TiGe2 (Fddd), slip by 1/2[01-1] on (011), between atomic planes 2.18 Å apart, axes b < a < c; RPBE on r2SCAN geometries (remark: not checked against measurements); unstable stacking energy, atoms relaxed only perpendicular to the fault plane: 1163 mJ/m²